Calculated properties

## near-interface V_O, SiO₂ on the polar faces of Al₀.₂₅Ga₀.₇₅N, 1.4 Å into the amorphous SiO2 from interface 2, the N face, (000-1), of Al0.25Ga0.75N against SiO2, at a site bonded to 2 Si
hybrid DFT (HSE06) results
remark: one site in one model; a metastable level; not converged with the cell's size; this method missed its lab check
vertical level above valence band of Al0.25Ga0.75N (charge +2 to +1): 3.89 eV
relaxation energy after the vertical transition (charge +2 to +1): 1.34 eV
vertical level above valence band of Al0.25Ga0.75N (charge +1 to +2): 0.87 eV
relaxation energy after the vertical transition (charge +1 to +2): 1.69 eV
mass-weighted displacement ΔQ between the charge states (+2/+1): 3.6 amu^½ Å

## interstitial O near the interface of Al2O3 on Al0.25Ga0.75N(0001), 0.5 Å into the Al0.25Ga0.75N from interface 1, the Ga face, (0001), of Al0.25Ga0.75N against Al2O3, bonded to 1 Al + 3 Ga at charge +2, bonded to 1 Al + 2 Ga at charge -2
hybrid DFT (HSE06) results
remark: one site in one model; a metastable level; includes a wider rearrangement of the stack; the defect moves or rebonds away from this site; its depth differs with its charge; this method missed its lab check; includes rebonding
vertical level above valence band of Al0.25Ga0.75N (charge -1 to -2): 4.45 eV
relaxation energy after the vertical transition (charge -1 to -2): 1.46 eV
vertical level above valence band of Al0.25Ga0.75N (charge -2 to -1): 1.55 eV
relaxation energy after the vertical transition (charge -2 to -1): 1.45 eV
mass-weighted displacement ΔQ between the charge states (-1/-2): 7.9 amu^½ Å

## near-interface V_Al, Si₃N₄ on the polar faces of Al₀.₂₅Ga₀.₇₅N, 3.9 Å into the Al0.25Ga0.75N from interface 2, the N face, (000-1), of Al0.25Ga0.75N against Si3N4, at a site bonded to 4 N
hybrid DFT (HSE06) results
remark: one site in one model; a nearby site is lower; a lower state of another sort isn't counted; this method missed its lab check
vertical level above valence band of Al0.25Ga0.75N (charge -1 to -2): 2.85 eV
relaxation energy after the vertical transition (charge -1 to -2): 0.71 eV
vertical level above valence band of Al0.25Ga0.75N (charge -2 to -1): 1.53 eV
relaxation energy after the vertical transition (charge -2 to -1): 0.60 eV
mass-weighted displacement ΔQ between the charge states (-1/-2): 1.9 amu^½ Å